Within DFT-PBE, wurtzite AlAs (P63mc) (on the lattice of GaAs) is found to have an average electron effective mass of 0.13 mₑ. Experimentally, unstrained AlAs (F-43m) has an electron mass of 0.71 m_e (low temperature).